a-SiO2 (4.1 OH/nm²), RuO4 adsorbed on a full inhibitor layer of butanoic acid (bound by nPrCOOH + OH* → C4H7O2* + H2O; 3.4 per nm²), less one molecule per cell,, 1.45 nm² periodic slab model | transition-state theory on HSE06-D3(BJ)//r²SCAN+rVV10 (remark: not checked against measurements; one patch of a glass that a learned potential made; the slab has a lower form; with estimated vibrations) | Arrhenius activation energy of molecular desorption (250 °C): 0.40 eV | log10 of the rate constant of molecular desorption in s⁻¹ (150 °C): 10.6 | log10 of the rate constant of molecular desorption in s⁻¹ (250 °C): 11.6 | log10 of the rate constant of molecular desorption in s⁻¹ (350 °C): 12.2